Computed values

We ran r2SCAN+rVV10 on Ag3RuBr6Cl2 in C2/m and found that its Ag 4d orbital occupancy per atom is 9.8, its EF-referenced center of mass of the occupied Ag 4d partial DOS is -2.85 eV, its Ru 4d orbital occupancy per atom is 6.6, its EF-referenced center of mass of the occupied Ru 4d partial DOS is -3.11 eV, its Br 4p orbital occupancy per atom is 5.3 and its EF-referenced center of mass of the occupied Br 4p partial DOS is -2.74 eV.
We ran r2SCAN on LaMgAg in P-6m2 and found that its worst-axis ρ0λ is 21.2 ×10⁻¹⁶ Ω m².